DFT-HSE06 predicts that F on O's site next to interstitial H in α-quartz GeO2 (P3121) (charge +1, spin 1/2, about C1 symmetry, nucleus: Ge with 3 O at 1.76 to 1.94 Å, part of the defect and with the most spin) (remark: this charge is never the stable one) has a quadrupole coupling eQVzz/h of ⁷³Ge of -68.1 MHz, a field-gradient asymmetry η of 0.05, a net spin on the atom (in its Voronoi cell) of 0.477 electrons, a net s spin on the atom (in its PAW sphere) of 0.239 electrons, a net p spin on the atom (in its PAW sphere) of 0.140 electrons and a net d spin on the atom (in its PAW sphere) of 0.003 electrons.
r2SCAN on HSE06 geometries predicts that the C-Ge pair (C(Al)–Ge(Al)) in α-alumina (R-3c) (charge -1, spin 1/2, about C3 symmetry, nucleus: Ge with 3 O at 1.89 Å and 1 C at 1.91 Å, part of the defect and with the most spin) (remark: this charge is never the stable one) has a quadrupole coupling eQVzz/h of ⁷³Ge of 126 MHz and a net spin on the atom (in its Voronoi cell) of 0.462 electrons.